Calculated properties

aluminum nitride, interstitial tungsten diffusion, +2 charge state, unpaired electrons: 2 | r2SCAN | migration barrier (within the (0 0 1) plane): 1.86 eV | upper bound on the migration barrier (in all three dimensions): 2.18 eV